{"formula": "Ba2Ag2Se3", "sg": "P-1", "case": "neutral vacant silver site (Va_Ag) (site 2 of 2), supercell size: 28 atoms, reference: pure elements", "xc": "PET-OMat-S (machine-learned potential)", "defect formation energy [eV]": 0.38}
{"formula": "Hf2TiO6(001)", "sg": "P42/mnm", "case": "9.4 Å thick", "xc": "r²SCAN", "electron affinity [eV]": 2.13}
{"formula": "ZrIrSb", "sg": "P-42m", "xc": "vdW-DF3-opt2", "volume [Å³/atom]": 21.7}
{"formula": "four-layer hexagonal barium ruthenium trioxide", "case": "bismuth dopant on a ruthenium site (Bi_Ru), 1/8 substitution", "xc": "HSE", "substitution energy [eV]": 1.09}
{"formula": "Mo2Ru4CuAl(11-20)", "sg": "R-3m", "case": "8.5 Å thick", "xc": "r²SCAN", "surface energy [J/m2]": 2.72}
{"formula": "Pd8In(110)", "sg": "I4/mmm", "case": "11.8 Å thick", "xc": "r²SCAN", "surface energy [J/m2]": 1.69}
{"formula": "BaAs2O6", "sg": "C2/c", "case": "phosphorus dopant on an arsenic site (P_As) (6-fold site), 1/8 substitution", "xc": "vdW-DF-C09", "remark": "doubtful: it includes the strain energy of another functional's geometry", "substitution energy [eV]": -2.86}
{"formula": "MnFe2F8(101)", "sg": "I-42m", "case": "8.7 Å thick", "xc": "GGA-PBEsol", "remark": "not the ground state", "work function [eV]": 6.84}